InGaZnO$_4$ in the amorphous state, O atom (bonded to 2 In, 1 Ga and 1 Zn; 3.22 Å from the defect) at interstitial H (charge -1; as H on metal; nearest metals Zn at 1.6 Å, Ga at 1.8 Å, Ga at 2.7 Å, In at 3.1 Å and Ga at 3.3 Å); DFT (r2SCAN) (remark: such values missed their lab check; a learned potential made the glass; usually not the lowest form at this charge; the sign means little, as η is near 1); NQCC C_Q for ¹⁷O: 2.96 MHz; asymmetry parameter η of the electric field gradient tensor: 0.99
amorphous oxide with a metal composition of In:Ga:Zn = 2:2:1, O atom (bonded to 1 In and 2 Ga; 2.70 Å from the defect) at interstitial H (charge -1; as H on metal; nearest metals In at 1.7 Å, Ga at 2.5 Å, Ga at 2.6 Å, Zn at 3.2 Å and Ga at 3.3 Å); DFT (r2SCAN) (remark: such values missed their lab check; a learned potential made the glass; usually not the lowest form at this charge; includes a lasting rearrangement of the glass); NQCC C_Q for ¹⁷O: 5.73 MHz; asymmetry parameter η of the electric field gradient tensor: 0.46
amorphous oxide with a metal composition of In:Ga:Zn = 1:3:6, O atom (neighbours Ga at 1.86 Å (which has 4 O), Zn at 1.95 Å (4 O), Zn at 2.00 Å (3 O), Zn at 2.24 Å (4 O); 2.69 Å from the defect) at an O vacancy (charge 0; the missing O was bonded to 4 Zn; nearest metals Zn at 1.6 Å, Zn at 1.7 Å, Zn at 1.8 Å, Zn at 1.9 Å and Zn at 2.7 Å); DFT (r2SCAN) (remark: such values missed their lab check; a learned potential made the glass); NQCC C_Q for ¹⁷O: 3.23 MHz; asymmetry parameter η of the electric field gradient tensor: 0.35
non-crystalline In-Zn oxide of metal composition In:Zn = 1:5, O atom (bonded to 1 In and 4 Zn; 2.71 Å from the defect) at an O vacancy holding two H (charge 0; as two H on metals; the missing O was bonded to 3 In; nearest metals In at 2.0 Å, In at 2.3 Å, In at 2.8 Å, Zn at 3.5 Å and Zn at 3.6 Å); DFT (r2SCAN) (remark: such values missed their lab check; a learned potential made the glass); NQCC C_Q for ¹⁷O: 1.57 MHz; asymmetry parameter η of the electric field gradient tensor: 0.59
non-crystalline Ga-Zn oxide of metal composition Ga:Zn = 1:5, O atom (bonded to 1 Ga and 2 Zn; 3.64 Å from the defect) at an O vacancy holding one H (charge -1; as H on metal; the missing O was bonded to 2 Ga and 1 Zn; nearest metals Ga at 1.7 Å, Zn at 1.8 Å, Ga at 2.5 Å, Zn at 3.1 Å and Zn at 3.3 Å); HSE06 on r2SCAN geometries (remark: such values missed their lab check; a learned potential made the glass; metals trap two of the electrons, and in HSE06 such forms are almost never as stable as charge +1); NQCC C_Q for ¹⁷O: 4.79 MHz
non-crystalline In-Ga oxide of metal composition In:Ga = 2:1, O atom (bonded to 2 In and 1 Ga; 2.76 Å from the defect) at an O vacancy (charge 0; the missing O was bonded to 2 In and 1 Ga; nearest metals In at 1.5 Å, In at 1.8 Å, Ga at 1.9 Å, Ga at 3.5 Å and In at 3.6 Å); DFT (r2SCAN) (remark: such values missed their lab check; a learned potential made the glass); NQCC C_Q for ¹⁷O: 4.06 MHz; asymmetry parameter η of the electric field gradient tensor: 0.15
non-crystalline In-Zn oxide of metal composition In:Zn = 1:1, O atom (bonded to 2 In and 2 Zn; 3.82 Å from the defect) at interstitial H (charge +1; as a hydroxyl; nearest metals Zn at 2.5 Å, Zn at 2.6 Å, Zn at 2.6 Å, Zn at 2.7 Å and Zn at 2.7 Å); HSE06 on r2SCAN geometries (remark: such values missed their lab check; a learned potential made the glass; the structure isn't a minimum in HSE06; includes a lasting rearrangement of the glass); NQCC C_Q for ¹⁷O: -2.05 MHz
amorphous In-Ga-Zn oxide (In:Ga:Zn = 5:1:6), O atom (bonded to 2 In and 1 Zn; to 2 In, 1 Ga and 1 Zn without the defect; 2.67 Å from the defect) at an O vacancy holding one H (charge -1; as H on metal; the missing O was bonded to 1 In, 1 Ga and 2 Zn; nearest metals Zn at 2.0 Å, In at 2.1 Å, Zn at 2.3 Å, Ga at 2.4 Å and Zn at 2.9 Å); DFT (r2SCAN) (remark: such values missed their lab check; a learned potential made the glass; it may ionize in a larger cell; metals trap two of the electrons, and in HSE06 such forms are almost never as stable as charge +1); NQCC C_Q for ¹⁷O: 5.37 MHz; asymmetry parameter η of the electric field gradient tensor: 0.12